[r²SCAN+rVV10] B1 MgO(100) grown on tetragonal ScPO4(110): work of separation = 0.663 J/m², shortest distance across = 2.13 Å, interface dipole = -1.22 eV
[r²SCAN+rVV10] Fd-3m Si(100) on R-3m NaInS2(10-14): work of separation = 1.14 J/m², shortest distance across = 2.16 Å, interface dipole = 1.69 eV
[r²SCAN+rVV10 with HSE06 band edges] rhombohedral InF3(01-12)/tetragonal Ga2AsP(100) [zincblende (110)] heterostructure: valence offset (film less substrate) = -5.17 eV, conduction offset (film less substrate) = -0.497 eV
[HSE06 with spin–orbit coupling] Ge/AlSb0.1875As0.8125 heterojunction, strained to GaAs (110) (remark: this method failed a lab check: barrier for electrons): electron barrier from the first layer into the second = -0.137 eV
[GGA-PBEsol] AlSc3O2 [P6_3/mmc]: energy of formation = -2.17 eV per atom
[G0W0@r²SCAN] BeKAs [P6_3/mmc], start: r²SCAN: least direct gap by G0W0 from r2SCAN = 2.20 eV, excess of the least direct gap over the band gap by G0W0 from r2SCAN = 0.00 eV
[r²SCAN+rVV10 with HSE06 band edges] Fm-3m SrSe(100) on Pnma SrCaSn(100): valence offset (film less substrate) = -2.61 eV, conduction offset (film less substrate) = -0.286 eV
[derived from HSE06 and from an estimate of the branch point (r²SCAN)] In2ZnMgN2S2 [Pca2_1]: shifted height of the branch point above the conduction-band bottom = 0.19 eV